Computed values

We ran r²SCAN with spin-orbit coupling in second variation on TlFeF₄ in P4/mmm and found that its orbital moment of the most magnetic atom in r2SCAN is 0.009 μB.
We ran r²SCAN with spin-orbit coupling in second variation on Rb₃Mn₂Br₇ in I4/mmm and found that its orbital moment of the most magnetic atom in r2SCAN is 0.008 μB.
When Hf₂MnFe in P4/mmm is calculated with r²SCAN with spin-orbit coupling in second variation, the orbital moment of the most magnetic atom in r2SCAN is -0.030 μB.
We ran r²SCAN with spin-orbit coupling in second variation on FeBr3 in R-3 and found that its orbital moment of the most magnetic atom in r2SCAN is 0.058 μB.